diamond cubic Si (Fd-3m), Zn on Si's site next to interstitial H, charge 0, C1 but nearly Cs symmetry, local vibrational mode: the highest of 2, mainly a stretch of Si-H by PBEsol at r2SCAN's lattice (remark: rough, as the stretch pulls hard on its neighbours) → harmonic vibrational frequency (64-site supercell, single k-point) 1873 1/cm